Simulation summary

At the rev-vdW-DF2//r2SCAN+rVV10 level, the reaction Hf(MeCp)2Me(OMe) → C14H19HfO* + H* (by C-H scission; Hf(MeCp)2Me(OMe) = methoxo(methyl)bis(methylcyclopentadienyl)hafnium) at a full inhibitor layer of butanethiol (bound by BuSH → C4H9S* + ½ H2; 5.7 per nm²), less one molecule per cell, on bare Ru(0001) slab (1.57 nm² cell) (remark: not checked against measurements; an unconfirmed saddle) shows an energy of the transition state with respect to the separated reactants of 1.57 eV, a surface reaction barrier starting from the adsorbed state of 2.25 eV and an inhibitor-induced shift in transition-state energy (inhibited minus uninhibited surface, each at its best site) of 3.30 eV.
At the LC-ωPBE-D3(BJ)/SMD//B3LYP-D4 with no outer waters level, the aqueous conversion of [Co(C5H7O2)(H2O)4]²⁺ (octahedral, quintet, ligand bound by 2 carbonyl O) to [Co(C5H7O2)(H2O)4]²⁺ (octahedral, singlet, ligand bound by 2 carbonyl O) (ligand, in any protonation state: acetylacetonate) (remark: not checked against measurements; a ligand is largely a radical, so the oxidation state is only formal) shows a standard Gibbs energy difference (products − reactants) at 25 °C of 32.7 kJ mol⁻¹.
At the HSE06 on r2SCAN geometries level, an O atom (bonded to 2 In and 1 Ga; 2.99 Å from the defect) at an O vacancy (charge +2; the missing O was bonded to 1 In, 1 Ga and 2 Zn; nearest metals Zn at 1.9 Å, In at 2.4 Å, Zn at 2.8 Å, Ga at 2.8 Å and Ga at 3.6 Å) in a-InGaZnO (In:Ga:Zn = 2:1:1) (remark: such values missed their lab check; a learned potential made the glass; includes a lasting rearrangement of the glass) shows a nuclear quadrupole coupling constant C_Q of ¹⁷O of 4.62 MHz.
At the rev-vdW-DF2 level, CHNC(CH3)NCH adsorbed on Al/Co-terminated CoAl(110) (remark: this method missed its lab check) shows a ΔE_form with CH4, NH3 and H2 gases as the energy reference of 4.43 eV.
According to r2SCAN on HSE06 geometries, arsenic substituting for zinc in wurtzite zinc(II) oxide (charge +2, spin 1/2, about C3v symmetry, nucleus: Zn with 4 O at 1.96 to 2.03 Å, 5.13 Å from the atom with the most spin) (remark: this charge is never the stable one; the isotropic part lacks core polarization) has an isotropic hyperfine coupling constant of ⁶⁷Zn of 3.73 MHz and an axial hyperfine parameter b(⁶⁷Zn) (where A∥ = a + 2b) of 0.26 MHz.
At the ωB97M-V//r2SCAN+rVV10 level, Hf(NEtMe)4 adsorbed on bare α-quartz SiO2(0001), closed by siloxane bridges (coverage 0.70 per nm², intact) (remark: not checked against measurements) shows a binding energy to the surface (negative if bound) of -0.82 eV.
According to r2SCAN+rVV10//rev-vdW-DF2, the surface reaction cyclo[CH(O)CHCHCHCH](ads) → cyclo[CCHCH(O)CHCH](ads) + H(ads) on Mo(321) (remark: the same calculation in rev-vdW-DF2 missed its lab check) has a transition-state energy relative to the adsorbed reactant of 0.87 eV.
According to HSE06 hybrid DFT, interstitial Ni in diamond-cubic Ge (Fd-3m) (with the pure elements as reservoirs) (remark: an unsure finite-size correction; a lower state may be missing; a hybrid suits this metal reservoir poorly; not checked against measurements) has a midgap formation energy of 1.24 eV, a most stable charge state with the Fermi level at midgap of 0.00 e, a defect formation energy of the +1 charge state for EF at the valence band edge of 1.16 eV and a defect formation energy of the 0 charge state for EF at the valence band edge of 1.24 eV.
According to scalar-relativistic ωB97M-V, an isolated pair of neutral H and Cu atoms (lowest electronic state found, head-on collision, by centre-of-mass energy) (remark: not checked against measurements) has a r_min(E = 1000 eV) of 0.1584 Å and a r_min(E = 3000 eV) of 0.0796 Å.
According to PBEsol on r2SCAN geometries, Ni migration by the interstitial mechanism in WSi2 (I4/mmm) (remark: not checked against measurements; may not be converged with the cell's size; a lower path may be missing) has a solution energy at the highest saddle point, relative to bulk Ni of 5.65 eV.
According to r2SCAN meta-GGA, interfacial Mg in the Mo(110)/Si3N4(0001) coincidence interface (beta polymorph of Si3N4) (one solute atom per 1.05 nm², matched at 15:2 surface cells, rotated by 19.5°, Si3N4 strained by 3.6% and 1.5%) (remark: not checked against measurements; an idealized interface, with no sites tried inside the Si3N4; the fracture surfaces are metastable) has a ΔE_seg (free surface) for a solute moving from a bulk Mo substitutional site onto the Mo fracture surface, negative if bound of -1.24 eV.
According to RPBE, the Pd solute–vacancy exchange jump into a neighboring Ag site of Ag (elemental silver) (Fm-3m, no. 225) (2.9 Å jump with fractional vector 0, 0.5, 0.5) (remark: not checked against measurements) has a saddle-point energy relative to the initial state of 0.79 eV.
At the r2SCAN+rVV10 level, the reaction C3H4F3S* + H* → CF3C2H4SH at a full inhibitor layer of CF3C2H4SH (bound by CF3C2H4SH + OH* → C3H4SF3* + H2O; 2.7 per nm²) on a-Al2O3 with a surface OH coverage of 7.2 per nm² (1.11 nm² cell) (remark: one patch of a glass that a learned potential made; the slab has a lower form) shows a dTS(H–S) of the bond formed in the reaction of 1.54 Å, a dTS(O–H) of the bond cleaved in the reaction of 1.42 Å, a dTS(S–Al) of the bond cleaved in the reaction of 2.40 Å, a lower bound on the imaginary frequency of the transition state of 440 cm^-1 and a zero-point energy correction to the activation energy of -0.12 eV.
According to r2SCAN meta-GGA, an Mg atom dissolved interstitially in amorphous MgSiO3 (charge +2, mean over cells) (remark: a learned potential made the glass) has a Bader charge on the magnesium (Mg) atom at the migration transition state of 1.77 e, a total magnetization at the diffusion saddle point of 0 μ_B, a NN distance of Mg (migration transition state, TS) of 1.93 Å and an elastic strain energy of the glass network at the migration transition state of 3.65 eV.
At the r2SCAN + harmonic transition-state theory level, a threefold-coordinated Si atom bonded to two Ge and one Si close to the interface between a HfO2/SiO2 bilayer and Si0.75Ge0.25(001) epitaxially strained to Si (0.6 Å into the Si0.75Ge0.25 from interface 4, the lower (001) face of Si0.75Ge0.25 against SiO2, total charge 0, reaction: Si-H + H′2 → Si-H′ + HH′) (remark: one path at one site in one model; only H's modes are counted; no tunnelling; the same calculation in HSE06 missed its lab check) shows a kH/kD for the forward reaction at 125 °C of 4.5, a kH/kD for the forward reaction at 400 °C of 2.8, a KIE (kH/kD) of the reverse reaction at 125 °C of 4.5 and a KIE (kH/kD) of the reverse reaction at 400 °C of 2.8.
According to r2SCAN-D4//ωB97X-D3(BJ), the gas-phase ion-pair formation e⁻ + HONO → N(OH)⁺ + O⁻ + e⁻ (parent molecule: nitrous acid) (remark: not checked against measurements) has a thermodynamic threshold (T = 0 K) of 13.86 eV.